Simulation summary

Sb on Bi's site in free-standing monolayer BiOCl by r2SCAN+rVV10 (remark: not checked against measurements) => neutral-defect formation energy with μ_Sb and μ_Bi from solid Sb and solid Bi 0.36 eV
insertion reaction SiHCl₃ + GeH₂ → GeH₂ClSiHCl₂ in the gas phase by ωB97X-D3(BJ) => length of the reacting Si–Cl bond in the first reactant 2.03 Å, Si–Cl Mayer bond order in the first reactant (reacting bond) 1.22, Hirshfeld charge of Si in the first reactant 0.35 e
O vacancy with added NH near the interface of SiO2 on the polar faces of GaN, 0.7 Å from the Ga-face GaN (0001) interface (interface 1) into the amorphous SiO₂ by HSE06 hybrid DFT (remark: one site in one model) => net spin magnetic moment in charge state 0 0.00 μB
α-cristobalite SiO2(101) with 4.9 single silanols per nm², O atom (in C10H10O3Y; bonded to O and C; one of 2 alike) of the adsorbed product of the step O-Y(C5H5)2* + O3 → O-Y(C5H5)(C5H5O3)* (earlier: YCp3 binds at O-H and loses Cp as CpH), coverage 0.61 per nm² by r2SCAN ΔSCF on r2SCAN+rVV10 geometries (remark: not checked against measurements; the product may have lower forms; less sure, as electrons probably drifted into a level that the hole pulls down) => O 1s binding energy shift relative to O bonded to O in gas-phase O₃ -2.95 eV, screening contribution to the O 1s binding energy shift vs. O bonded to O in gaseous O₃ -1.83 eV
polar orthorhombic ZrO₂ (space group Pca2₁), (011) film, biaxial strain ε = 0%, uniform switching, oxygen passing through the cation planes via the Pbcm structure by HSE06 on r2SCAN+rVV10 geometries => theoretical bandgap energy (at the transition state) 5.57 eV
H₂(ads) on Mo(110) with an initial acetylacetonate coverage of 1.7 per nm², 1.75 nm² cell, acac: acetylacetonate by RPBE//rev-vdW-DF2 (remark: the same calculation in rev-vdW-DF2 missed its lab check on clean surfaces; it may split as it lands; the search may have missed a lower arrangement of the layer; the clean surface's cell may differ in width) => adsorption energy difference from the bare surface (positive if weaker) 0.04 eV
V_O–H complex near the a-HfO₂/a-Al₂O₃ interface, a-Al₂O₃ side of interface 1, d = 1.9 Å by TASK (remark: one site in one model; a metastable level in HSE06; the passivant doesn't stay bonded at the defect; the same calculation in HSE06 missed its lab check) => E(+3/+2) − EV, with EV of amorphous HfO₂ 4.16 eV, E(+2/+1) − EV, with EV of amorphous HfO₂ 0.42 eV
AlN(10-10), with one NH2 on each top Al and one H on each top N, band of the bend of NH bonded to three Al (the 3rd highest in wavenumber of 4 such; 2 modes per cell) at the reacting site before the step N-H* + N-Hf(NH2)3* → (N)2Hf(NH2)2* + NH3 (earlier: HfCl4 binds at N-H and loses Cl as HCl, then NH3 replaces the grafted group's Cl with NH2, releasing HCl (three times)), 0.9 nm² cell by DFT (PBEsol) (remark: another conformer than in r2SCAN+rVV10) => ω_harm (intensity-weighted mean) 884 cm^-1
H₃PO₄-mediated Si–O bond scission in the SiO₂ model cluster Si(OH)₂F-OSi(OH)₃ in water, 6 extra explicit H2O, [etchant] = 1 M, associative pathway by B3LYP-D4/C-PCM (remark: this method missed its lab check) => free energy difference at 25 °C between the two points that fix the ωB97M-V barrier (upper minus lower) 38.4 kJ mol⁻¹
hydroxylated monoclinic HfO₂(1̄11) surface (2.3 terminal OH/nm², 2.3 bridging OH/nm²), N atom (in C4H13N2OZr; bonded to 2 C and Zr, and to Hf of the surface; one of 2 alike) of the adsorbed product of the step O-Zr(NMe2)3* + H2O → O-Zr(NMe2)2(OH)* + HNMe2 (earlier: Zr(NMe2)4 binds at O-H and loses NMe2 as HNMe2), 0.76 nm⁻² coverage by PBEsol ΔSCF on r2SCAN+rVV10 geometries (remark: not checked against measurements; the product may have lower forms) => ΔEb(N 1s) vs. gas-phase Zr[N(CH3)2]4 (N bonded to 2 C and Zr) 0.24 eV
Ga-Zn-O in the amorphous phase (Ga:Zn at. ratio 2:1), O atom (bonded to 2 Ga and 1 Zn; 3.41 Å from the defect) at interstitial H (charge -1; as H on metal; nearest metals Zn at 1.7 Å, Zn at 1.7 Å, Ga at 2.5 Å, Ga at 3.1 Å and Ga at 3.3 Å) by r2SCAN meta-GGA (remark: not checked against measurements; a learned potential made the glass; usually not the lowest form at this charge; includes a lasting rearrangement of the glass; without the cell's charged background, about 0.2 eV higher per unit of positive charge; with the core hole its sign may differ) => initial-state O 1s core-level binding energy shift relative to the O average in the defect-free film -0.19 eV, change in the atom's initial-state O 1s binding energy on introducing the defect -0.05 eV
polar orthorhombic (Pca21) ZrO₂ with Y on 6.25% of the cation sites and W on 3.12% of the cation sites, mechanically free, single Zr₂₉Y₂WO₆₄ SQS, monodomain, long axis as 1, polarization as 3, sign of P taken from the fluorite reference by HSE06 hybrid DFT (remark: not checked against measurements) => d33 piezoelectric coefficient -1.9 pm/V, d31 piezoelectric coefficient -6.7 pm/V, d32 piezoelectric coefficient -2.6 pm/V, d15 piezoelectric coefficient -5.1 pm/V, d24 piezoelectric coefficient 7.0 pm/V, thin-film piezoelectric coefficient d33,f along c, substrate-clamped -4.23 pm/V
cubic Pt in Fm3̄m, under (110)[11̄0] shear, all other stress components relaxed by r2SCAN meta-GGA (remark: a lower, probably false magnetic state was set aside; past the first instability in r2SCAN) => normal strain εn across the shear plane at γ = 7% -0.5 %, normal strain εn across the shear plane at γ = 10.5% -1.2 %, normal strain εn across the shear plane at γ = 14% -1.9 %, normal strain εn across the shear plane at γ = 17.5% -2.7 %, normal strain εn across the shear plane at γ = 19.2% -3.1 %, normal strain εn across the shear plane at γ = 20.1% -3.3 %
a-SiCN:H with 21 at.% H (modeled as Si₄₆N₃₂C₂₆H₂₈), reaction Si-N + H2 → Si-H + H-N of one molecule with one Si-N bond, at one 1.84 Å bond picked for a low product, with the attacked Si bonded to 1 N and 3 C, and the leaving N to 3 Si at angles of 84° and 132° to the bond by transition-state theory on r2SCAN+rVV10 (remark: not checked against measurements; the glass is a bond-switching model; no tunnelling or back reaction) => base-10 logarithm of the ZPE-inclusive rate prefactor in s⁻¹ at 25 °C 10.1, base-10 logarithm of the ZPE-inclusive rate prefactor in s⁻¹ at 400 °C 10.0, base-10 logarithm of the ZPE-inclusive rate prefactor in s⁻¹ at 900 °C 9.8
Si nitride Si-N scission by H₃PO₄ (Si(OH)₃-NHSiH₃ cluster, aqueous phase), 4 extra explicit H2O, [etchant] = 1 M, associative pathway by ωB97M-V/SMD//B3LYP-D4 (remark: this method missed its lab check) => relative electronic energy of the pre-reactive complex (separated reactants set to zero) -47.6 kJ mol⁻¹, electronic energy of the first transition state (Si-O bond formation) relative to the separated reactants -32.9 kJ mol⁻¹, ΔEel(separated reactants → intermediate adduct) -75.0 kJ mol⁻¹, TS2 electronic energy (Si-N bond breaks, vs. free reactants) -48.6 kJ mol⁻¹, electronic energy of the exit-channel complex relative to the separated-reactant asymptote -104.6 kJ mol⁻¹
clean InP(110) surface after uptake of 5.4 I atoms/nm², reaction I(g) → I(surface), periodic surface cell, 1.47 nm² in area by r2SCAN+rVV10 (remark: this method missed its lab check on metals; a rebuilt layer, which a real surface needn't reach) => coverage-averaged reaction energy, 0 → this coverage -2.44 eV
cubic Ir in Fm3̄m, Hf randomly substituted for Ir, 12.0 defects per 100 lattice sites, static lattice, directionally averaged by r2SCAN + Kubo-Greenwood on PBEsol geometries (remark: spin-orbit coupling, which is left out, would probably raise it) => ρ0 46.4 μΩ·cm, ρ_res/c (c = defect concentration) 3.9 μΩ cm per % of sites
CoCp2 adsorbed on fluorinated bixbyite In2O3(111), with 3.4 bridging F per nm², molecular adsorbate, areal density 0.56 nm⁻² by RPBE-D3//r2SCAN+rVV10 (remark: not checked against measurements; a self-trapped state could be lower; the gap nearly closes, so it's sensitive to the cell and method; a bond of the surface opens) => adsorbate binding energy Eb (more negative = stronger binding) -1.83 eV
the gas-phase reaction Si(OMe)3(Me-amd) → Si(OMe)3 + Me-amd, Me-amd: N,N'-dimethylacetamidinato by a collision-limit estimate on CCSD(T)//PBE0-D3(BJ) (remark: not checked against measurements; the program warned about an electronic state) => log10 of the upper-bound first-order rate constant (s⁻¹) in the high-pressure limit at 200 °C -27.2, log10 of the upper-bound first-order rate constant (s⁻¹) in the high-pressure limit at 300 °C -18.9, log10 of the upper-bound first-order rate constant (s⁻¹) in the high-pressure limit at 400 °C -13.0
Pt at the Mo/TiN coincidence phase boundary, (110) plane of Mo against the Ti-terminated (111) plane of TiN, interfacial solute density of one atom per 0.98 nm², 14:13 surface cells in coincidence at 0.8°, TiN side strained by 0.2% and -2.7% by r2SCAN meta-GGA (remark: this method missed its lab check; an idealized interface, with no sites tried inside the TiN) => Δ(2γ_int) per solute atom in the Rice-Wang model, solute on the Mo fracture surface (negative = embrittling) -0.28 eV, change in work of separation per unit area (solute on the Mo fracture surface) -0.05 J/m^2
GaAlSb2 in P-4m2, Ir on Al's site, an ordered alloy by r2SCAN+rVV10 with HSE06 band edges => lowest stable net charge -1 e
CHCOH on Rh(100) by rev-vdW-DF2 (remark: this method missed its lab check on binding energies) => harmonic ΔG_ads at 200 °C, 10 Pa -2.62 eV, harmonic ΔG_ads at 300 °C, 10 Pa -2.34 eV, harmonic ΔG_ads at 400 °C, 10 Pa -2.06 eV
TiN in Fm-3m, (375) surface, unreconstructed, vicinal to Ti-ended (111), lowest-energy edge termination in PBEsol at midway chemical potentials, whose least coordinated atom is Ti with 3 neighbours, with 1 more N atom per period than the crystal and its terraces would have by r2SCAN+rVV10 on rescaled PBEsol geometries (remark: not checked against measurements; run without spin, though a magnetic state lies lower) => vacuum work function 4.00 eV; vs experiment: TiN (Fm-3m): work function 4.7 eV
monoclinic Al₃YN₄ in Cm, Al-site Mn (Mn_Al), ordered-alloy cell, site 2a, N coordination number 4, mean interatomic distance to these N atoms 1.95 Å by DD-RSH-CAM (remark: this method missed its lab check) => highest stable charge q 3 e, lowest stable net charge -1 e